First-principles data

[DD-r2SCAN] wurtzite GaN (space group P6_3mc), cadmium-cadmium pair (Cd_Ga–Cd_Ga), net spin 1 μB at charge -1 and 0 μB at charge -2 (remark: the pair isn't bound at some charges; from an extrapolated curve; such barriers missed their lab check, and real ones can be far lower): classical barrier to hole trapping by the defect in charge state -2, from configuration-coordinate curves = 1.35 eV
[HSE06] cubic Y2O3 (space group Ia-3), Sn on Y's site, on the Y site with 6 O neighbours at a mean 2.28 Å, net spin 0 μB at charge +1 and 1 μB at charge 0 (remark: one charge is never the lowest (negative U); from an extrapolated curve; such barriers missed their lab check, and real ones can be far lower): height of the crossing point above the initial-state minimum in the configuration coordinate diagram, electron capture at q = +1 = 0.00 eV, Marcus activation energy for electron capture by the defect in charge state +1 = 0.00 eV
[HSE06] beta-SiC, magnesium on the silicon site, net spin 2 μB at charge 0 and 1 μB at charge -1 (remark: from an extrapolated curve; such barriers missed their lab check, and real ones can be far lower): height of the crossing point above the initial-state minimum in the configuration coordinate diagram, electron capture at q = 0 = 0.56 eV, classical barrier to hole trapping by the defect in charge state -1, from configuration-coordinate curves = 0.25 eV
[HSE06] m-ZrO2, nitrogen on the oxygen site, on the O site with 3 Zr neighbours at a mean 2.09 Å, net spin 1 μB at charge 0 and 0 μB at charge -1, in a metastable form at charge -1 (remark: one charge is never the lowest (negative U); such barriers missed their lab check, and real ones can be far lower): height of the crossing point above the initial-state minimum in the configuration coordinate diagram, electron capture at q = 0 = 1.05 eV, Marcus activation energy for electron capture by the defect in charge state 0 = 0.95 eV
[HSE06] cubic diamond (C), substitutional indium, net spin 2 μB at charge +1 and 1 μB at charge 0 (remark: from an extrapolated curve; such barriers missed their lab check, and real ones can be far lower): classical barrier to hole trapping by the defect in charge state 0, from configuration-coordinate curves = 0.48 eV, Marcus barrier for hole capture in charge state 0 = 0.38 eV
[HISS] α-quartz SiO2 (space group P3_221), carbon-potassium pair (C_O–K_i), net spin 1 μB at charge +2 and 2 μB at charge +1, in a metastable form at charge +1 (remark: it has rearranged away from the named sites; a lower electronic state was found; the carrier changes its orbital on the way; one vibration describes it poorly; such barriers missed their lab check, and real ones can be far lower): classical barrier to hole trapping by the defect in charge state +1, from configuration-coordinate curves = 0.02 eV
[r2SCAN] anatase TiO2 (space group I41/amd), N on O's site, net spin 1 μB at charge +2 and 0 μB at charge +1, in a metastable form at charge +2 (remark: one charge is never the lowest (negative U); such barriers missed their lab check, and real ones can be far lower): height of the crossing point above the initial-state minimum in the configuration coordinate diagram, electron capture at q = +2 = 0.01 eV, Marcus activation energy for electron capture by the defect in charge state +2 = 0.01 eV
[DD-r2SCAN] monoclinic HfO2 (space group P21/c), C on O's site next to a vacancy of O, on the O site with 4 Hf neighbours at a mean 2.20 Å and the O site with 3 Hf neighbours at a mean 2.08 Å, net spin 0 μB at charge +2 and 1 μB at charge +1, in a metastable form at charge +2 (remark: one charge is never the lowest (negative U); a lower electronic state was found; the carrier changes its orbital on the way; one vibration describes it poorly; the host also self-traps holes; such barriers missed their lab check, and real ones can be far lower): classical barrier to hole trapping by the defect in charge state +1, from configuration-coordinate curves = 0.21 eV
[HISS] beta-Ga2O3 (space group C2/m), S on O's site, on the O site with 3 Ga neighbours at a mean 1.91 Å, net spin 1 μB at charge +1 and 0 μB at charge 0 (remark: one charge is never the lowest (negative U); such barriers missed their lab check, and real ones can be far lower): height of the crossing point above the initial-state minimum in the configuration coordinate diagram, electron capture at q = +1 = 1.51 eV, Marcus activation energy for electron capture by the defect in charge state +1 = 1.62 eV
[DD-r2SCAN] diamond cubic Si (space group Fd-3m), C on Si's site next to N on Si's site, net spin 1 μB at charge 0 and 0 μB at charge -1 (remark: from an extrapolated curve; such barriers missed their lab check, and real ones can be far lower): classical barrier to hole trapping by the defect in charge state -1, from configuration-coordinate curves = 0.56 eV
[HISS] diamond-cubic Ge (space group Fd-3m), gallium-indium pair (Ga_Ge–In_Ge), net spin 1 μB at charge -1 and 0 μB at charge -2 (remark: the pair isn't bound at some charges; such barriers missed their lab check, and real ones can be far lower): height of the crossing point above the initial-state minimum in the configuration coordinate diagram, electron capture at q = -1 = 0.11 eV, Marcus activation energy for electron capture by the defect in charge state -1 = 0.14 eV, Marcus barrier for hole capture in charge state -2 = 0.18 eV
[r2SCAN] wurtzite AlN (space group P63mc), Os on Al's site, net spin 1 μB at charge +2 and 0 μB at charge +1 (remark: the carrier changes its orbital on the way; from an extrapolated curve; such barriers missed their lab check, and real ones can be far lower): classical barrier to hole trapping by the defect in charge state +1, from configuration-coordinate curves = 0.05 eV
[HISS] bixbyite In2O3 (space group Ia-3), interstitial F, net spin 2 μB at charge +1 and 1 μB at charge 0 (remark: the same atoms are lower as another defect; such barriers missed their lab check, and real ones can be far lower): height of the crossing point above the initial-state minimum in the configuration coordinate diagram, electron capture at q = +1 = 0.42 eV
[HISS] alpha-Al2O3 (space group R-3c), Mg on Al's site, net spin 1 μB at charge 0 and 0 μB at charge -1 (remark: from an extrapolated curve; such barriers missed their lab check, and real ones can be far lower): classical barrier to hole trapping by the defect in charge state -1, from configuration-coordinate curves = 0.02 eV, Marcus barrier for hole capture in charge state -1 = 0.03 eV
[HISS] HfSiO4 (space group I41/amd), Ge on Hf's site, net spin 0 μB at charge 0 and 1 μB at charge -1 (remark: one charge is never the lowest (negative U); from an extrapolated curve; such barriers missed their lab check, and real ones can be far lower): height of the crossing point above the initial-state minimum in the configuration coordinate diagram, electron capture at q = 0 = 0.26 eV
[DD-r2SCAN] zinc-blende GaAs (space group F-43m), vacancy-hydrogen pair (V_As–H_i), net spin 1 μB at charge -1 and 0 μB at charge -2 (remark: one charge is never the lowest (negative U); the same atoms are lower as another defect; one vibration describes it poorly; such barriers missed their lab check, and real ones can be far lower): height of the crossing point above the initial-state minimum in the configuration coordinate diagram, electron capture at q = -1 = 0.17 eV
[HSE06] quartz-type GeO2, magnesium on the germanium site, net spin 0 μB at charge 0 and 1 μB at charge -1, in a metastable form at charge 0 (remark: it has rearranged away from the named sites; a lower electronic state was found; one vibration describes it poorly; such barriers missed their lab check, and real ones can be far lower): classical barrier to hole trapping by the defect in charge state -1, from configuration-coordinate curves = 0.00 eV
[r2SCAN] HfZrO4 (space group Pc), hafnium vacancy, net spin 1 μB at charge -1 and 0 μB at charge -2 (remark: the host also self-traps holes; from an extrapolated curve; such barriers missed their lab check, and real ones can be far lower): classical barrier to hole trapping by the defect in charge state -2, from configuration-coordinate curves = 0.01 eV
[HISS] β-Si3N4 (space group P6_3/m), aluminum-vacancy pair (Al_Si–V_N), on the N site with 3 Si neighbours at a mean 1.73 Å, net spin 0 μB at charge 0 and 1 μB at charge -1 (remark: from an extrapolated curve; such barriers missed their lab check, and real ones can be far lower): height of the crossing point above the initial-state minimum in the configuration coordinate diagram, electron capture at q = 0 = 0.30 eV
[r2SCAN] zinc-blende GaP (space group F-43m), phosphorus vacancy, net spin 0 μB at charge +1 and 1 μB at charge 0 (remark: one charge is never the lowest (negative U); one vibration describes it poorly; the carrier changes its orbital on the way; from an extrapolated curve; such barriers missed their lab check, and real ones can be far lower): height of the crossing point above the initial-state minimum in the configuration coordinate diagram, electron capture at q = +1 = 0.20 eV
[r2SCAN] tetragonal rutile SnO2, magnesium on the tin site, net spin 1 μB at charge -1 and 0 μB at charge -2 (remark: such barriers missed their lab check, and real ones can be far lower): height of the crossing point above the initial-state minimum in the configuration coordinate diagram, electron capture at q = -1 = 0.32 eV
[r2SCAN] InGaZnO4 (space group P2/m), lithium-nitrogen pair (Li_Zn–N_O), with its cations ordered, on the O site with 2 Ga + 2 Zn neighbours at a mean 2.03 Å, net spin 1 μB at charge -1 and 0 μB at charge -2 (remark: the pair isn't bound at some charges; one charge would lose its carrier to a band; from an extrapolated curve; such barriers missed their lab check, and real ones can be far lower): classical barrier to hole trapping by the defect in charge state -2, from configuration-coordinate curves = 0.11 eV